We ran DD-r²SCAN + one-dimensional multiphonon theory with HSE06 coupling on a substitutional boron impurity complexed with a substitutional nitrogen impurity in diamond cubic elemental silicon (N↑ − N↓ equivalent to 0 μB at q = 0 and 1 μB at q = -1) (remark: such values missed their lab check badly, and real capture can be far faster) and found that its direct multiphonon capture cross-section at 300 K (electron capture at charge 0) is 7e-16 cm².
We ran rev-vdW-DF2 on the band of the antisymmetric Hf-O stretch of O bonded to three Hf and Mo (mixed with the antisymmetric Mo-F stretch of F bonded to Hf and Mo; the lower in wavenumber of 2 such; one mode per cell) at the reacting site after the step O-H* + MoF6 → O-MoF5* + HF on hydroxylated monoclinic HfO₂(1̄11) slab carrying 2.3 bridging and 2.3 terminal OH groups per square nanometer (simulation cell of 1.3 nm²) (remark: not checked against measurements; other bonds also changed, which the equation doesn't show; the product may have lower forms; less sure, as it couples to atoms that were held) and found that its infrared intensity (per cell, field normal to the surface) is 0.8 km/mol.
When yttrium replacing zirconium complexed with an oxygen monovacancy in zircon (ZrSiO₄) (most stable configuration of each charge state) is calculated with r²SCAN (remark: not checked against measurements), the relaxation volume (charge -1, Fermi level at the valence band top) is 4.2 Å³, the relaxation volume (charge -1, Fermi level at the conduction band bottom) is -0.2 Å³, the slope of the formation energy with tensile biaxial strain in the (001) plane (charge -1, Fermi level at the valence band top) is -76 meV/%, the slope of the formation energy with tensile strain under uniaxial stress along [100] (charge -1, Fermi level at the valence band top, minimum over orientations) is -51 meV/% and the slope of the formation energy with tensile strain under uniaxial stress along [100] (charge -1, Fermi level at the valence band top, maximum over orientations) is -22 meV/%.
When Cl_O in amorphous Ga-Zn oxide (Ga:Zn = 2:1) (at the oxygen site bound to gallium at 1.85 and 2.03 Å and to zinc at 2.12 and 2.15 Å prior to defect formation) is calculated with HSE06 (relaxed in HSE06) (remark: a learned potential made the glass; not checked against measurements; one site in one model), the Fermi level, counted upwards from the conduction band minimum, at which the ion takes two electrons and parts into a neutral O vacancy and a distant ion (charge +1) is 0.35 eV.